PBE predicts that Zn4TeSe3 in P-43m, #215 (at 4 GPa) has a unit-cell edge length a of 5.725 Å, a density of 5.539 g/cm^3, an avg. NN distance r_NN of 2.466 Å, a shortest Te–X distance (X in the first shell) of 2.569 Å, a longest center-to-vertex distance in the Te coordination polyhedron of 2.569 Å and a ΔV/V_0 of -6.315 %.

r2SCAN+rVV10 predicts that SnMgS2 in P4/nmm, #129 (at 2 GPa) has a unit-cell edge length a of 4.870 Å, a length of lattice vector c of 7.994 Å, a density of 3.628 g/cm^3 and an avg. NN distance r_NN of 2.567 Å.

PBEsol predicts that GaInBi2O6 in P-6m2, #187 (at 3 GPa) has a unit-cell edge length a of 3.650 Å, a length of lattice vector c of 12.20 Å, a density of 8.241 g/cm^3, an avg. NN distance r_NN of 2.079 Å, a shortest O–X distance (X in the first shell) of 1.847 Å and a longest center-to-vertex distance in the O coordination polyhedron of 2.371 Å.

PBEsol predicts that Hf3SiO8 in P2/m, #10 has a unit-cell edge length a of 4.649 Å, a unit-cell parameter b of 3.117 Å, a length of lattice vector c of 9.368 Å, a density of 8.461 g/cm^3, an avg. NN distance r_NN of 1.949 Å and an angle between the a and c axes of the conventional cell of 91.45 degrees.